First-principles data

We ran a mean-field microkinetic model on rev-vdW-DF2 (worse than guessing on published processes) on thermal atomic layer deposition of Mo on Mo(110) using MoOCl₃, NH₃ and H₂, pulsed in that order (doses: 10 Pa for 2 s then 100 Pa for 10 s then 100 Pa for 10 s, with 5 s purges) (remark: this model missed its lab check; saturation is unsure, as dense layers rebuild the surface; no growth of Mo, with solid MoN favoured; that may be false, as this functional puts deposition too far uphill) and found that its net Mo growth per cycle (100 °C) is 0.00 atoms/nm² and its net Mo growth per cycle (200 °C) is 0.0061 atoms/nm².